Formula	Space group	System	Theory	Result	experiment
scheelite-type BaMoO4	I41/a	temperature: 600	Boltzmann equation in PET-MAD (on a structure that the potential relaxed and DFT didn't)	average κ_L at 600 K (MLIP, BTE) 1.40 W/(m·K); κ_L along the highest-κ_L direction (BTE, MLIP, 600 K) 1.60 W/(m·K); Boltzmann-transport lattice thermal conductivity κ_l along the poorest-conducting direction at 600 K from a machine-learned force field 1.20 W/(m·K); lattice thermal conductivity anisotropy ratio κ_max/κ_min at 600 K (BTE, machine-learned potential) 1.32; isotropic average of κ_l at 600 K in the absence of isotopic disorder (MLFF-based Boltzmann transport calculation) 1.40 W/(m·K); average phonon linewidth as a percentage of frequency at 600 K from a BTE calculation with a machine learning potential (MLP) 5.8 %	-
Tl4SeCl2	Cc	-	r²SCAN+rVV10	m_h* along the heaviest direction 4.73 mₑ; splitting between the top two valence bands at the VBM 0.47 eV; closest approach in energy of the next band to the lowest conduction band in the vicinity of the CBM 0.70 eV; minimum splitting between the top two valence bands near the VBM 0.25 eV; max(⟨m_e*⟩, ⟨m_h*⟩) 0.72 mₑ	-
Cs2VOF5	Imm2	-	the Bethe-Salpeter equation (on r²SCAN's bands)	total oscillator strength per unit volume of the lowest-energy bright exciton 0.17 per nm³; singlet–triplet energy gap ΔE_ST 268.3 meV; lowest singlet exciton binding energy from the Bethe–Salpeter equation 4.156 eV; energy offset ΔE of the lowest optically bright exciton from the lowest singlet state 1737 meV	-
Cs2NaRhF6	Fm-3m, no. 225	-	r²SCAN+rVV10	density 5.19 g/cm³; energy relative to competing phases -56 meV per atom; E_coh per atom 4.08 eV/atom	-
RbCu4Se3	Cmcm, no. 63	-	r²SCAN+rVV10	theoretical energy gap 0.00 eV	-
WMoSe4	Pmm2	start: r²SCAN	derived from G0W0 from r²SCAN	theoretical abs(E_g(G0W0) − 1.7 eV) 0.12 eV	-
NaHg2ScO4	P2/m, no. 10	-	DFT-r2SCAN	average energy of the polar LO modes 60 meV; high-frequency dielectric constant ε_∞ used in the polaron model 4.62; ε_static (polaron model input) 10.5	-
CuV2S4	Fd-3m, no. 227	-	DFT-r2SCAN	density 4.07 g/cm³; energy relative to competing phases 20 meV per atom; E_coh per atom 4.58 eV/atom; DOS(E_F) 0.53 per eV per atom	density = 4.12 g/cm³ (spinel, X-ray density)